First-principles data

lutetium fluoride (LuF3) (No. 164), (11-20) surface, 5.8 Å thick by HSE06@PBE => ionization potential 10.53 eV
ordered Si0.5Sn0.5 (No. 156), substitutional Mg on the Si site (MgSi) (site 1 of 6), doped with 5.56% magnesium by PBEsol => lattice constant a 4.204 Å, lattice constant c 21.28 Å, mean distance from the doped site to its 4 nearest neighbours 2.657 Å, change in volume per atom 1.388 %
ordered TiPtGe0.5Si0.5 (No. 160), (11-20) surface, 6.2 Å thick by PBE => work function 4.08 eV
ordered In0.6Ga0.4As0.6Sb0.4 (No. 160), (11-20) surface, 8.8 Å thick by PBE => mean distance to the nearest neighbour 2.612 Å, distance between the film's outermost nuclei 7.889 Å, shortest distance between two atoms 2.460 Å
In2Al5AsSb6 (Cm) by PBEsol => energy of formation -0.13 eV per atom
Y2Pd2Pb (No. 127), neutral Pd self-interstitial (Pd_{i}), 30-atom simulation cell by r2SCAN => density of states within about 0.4 eV of the Fermi level 0.483 states/eV per atom
Y3InP4 (No. 221), neutral Y-on-In antisite (YIn), vs. pure elements, 32 atoms/cell by r2SCAN => defect formation energy -3.86 eV
dizirconium silicide (Zr2Si) (No. 140), (101) surface, 8.2 Å thick by PBEsol => work function 3.39 eV
zinc-blende GaAs (F-43m) by LDA => bulk modulus 74 GPa [expt.: bulk modulus = 75.4 GPa (zincblende)]
ordered Mg0.75Zn0.25Se0.75S0.25 (No. 123) by PBEsol (remark: doubtful: the cell and its end members may not have kept one structure) => energy of mixing from Mg3ZnS4 and Mg3ZnSe4 in the Pm-3m structure 18.98 meV/atom
W2NbS4Se2 (No. 8) by PBE+D3(BJ) => density of states at the Fermi level 0.366 states/eV per atom
CaPd2Ge2 (I4/mmm), (100) surface, 6.4 Å film by r2SCAN => mean distance to the nearest neighbour 2.582 Å, distance between the film's outermost nuclei 4.560 Å, shortest distance between two atoms 2.415 Å
Na5LiC6 (No. 44), (010) surface, 18.2 Å thick by HSE06@PBE => ionization potential 5.63 eV
KLaTi2O6 (No. 123), substitutional N on the O site (NO) (site 2 of 3), doped with 8.33% nitrogen by LDA => lattice constant a 3.854 Å, lattice constant c 7.821 Å, mean distance from the doped site to its 2 nearest neighbours 1.927 Å, change in volume per atom 1.080 %
Ti3Ni3BSi2 (P-62m) by MACE-MPA-0 (machine-learned potential) (remark: doubtful: the cell and its end members may not have kept one structure) => energy of mixing from Ti6BSi2 and Ni6BSi2 in the P-62m structure 111.1 meV/atom
ordered Sn0.5Ge0.5S (No. 26), two-dimensional (2D) nanosheet, thickness of 2 layers by LDA => cleavage energy 0.64 J/m²
TaSiC2 (No. 156) by PBEsol => elastic constant C33 413.0 GPa, elastic constant C44 54.42 GPa, Poisson's ratio (Hill average) 0.314, longitudinal speed of sound in a polycrystal 6.504 km/s, transverse speed of sound in a polycrystal 3.389 km/s, elastic Debye temperature 491.2 K
PbO-type iron telluride, two-dimensional (2D) nanosheet, thickness of 4 layers by PBEsol => computed band gap 0.00 eV
zinc blende indium nitride, substitutional Ge on the N site (GeN), 1 in every 16 substituted by SevenNet-l3i5 (machine-learned potential) => substitution energy 2.01 eV
Hf3VSi4Ge4 (C222) by PBE => density of states within about 0.4 eV of the Fermi level 0.305 states/eV per atom
gallium nitride (GaN) (No. 186), neutral Li interstitial defect (Li_{i}), +4.5% biaxial strain in the (0001) plane, 36-atom supercell by r2SCAN+D3(BJ) => computed widest gap near the Fermi level 1.576 eV, computed gap between filled and empty levels 0.000 eV [expt.: undoped GaN (P63mc): band gap = 3.36 eV (bulk)]
orthorhombic dimolybdenum carbide, (001) surface, 5.2 Å thick by PBEsol => work function 3.76 eV [expt.: Mo2C (phase not stated): work function = 4.74 eV]
SrZrNi4P4 (No. 12), neutral O interstitial defect (O_{i}), 30-atom simulation cell by PBE => density of states within about 0.4 eV of the Fermi level 0.358 states/eV per atom
InGa3Sb4 (P-43m) by LDA => volume 29.3 Å³ per atom
AsP (C2), sheet, 2 layers by PBE+D3 => electron affinity 4.02 eV
ordered Al0.75In0.25As0.25Sb0.75 (No. 160), (11-20) surface, 13.0 Å thick by PBEsol => ionization potential 4.74 eV
BaSrHfTiO6 (I-4) by PBEsol (remark: doubtful) => hole mass (harmonic mean over directions) 1.283 m_e
ScAgCdAl (No. 216), (110) surface, 4.7 Å thick by PBEsol => surface energy 1.12 J/m²
HfVSe4 (No. 10) by PBE+D3(BJ) => lattice constant a 5.922 Å, lattice constant b 3.536 Å, lattice constant c 6.145 Å, density 7.037 g/cm³, mean distance to the nearest neighbour 2.552 Å, β of the conventional cell 90.09 °
stishovite (silica) (No. 136), (100) surface, 8.5 Å thick by LDA => electron affinity 4.22 eV [expt.: SiO2 (amorphous): electron affinity = 0.9 eV (298 K)]
zirconium diphosphide (ZrP2) (No. 62), neutral Zr self-interstitial (Zr_{i}), 24-atom simulation cell by PBEsol => largest shift of a host atom 0.541 Å
Co2CuAl (C2/c) by MACE-MPA-0 (machine-learned potential) => bulk modulus 157 GPa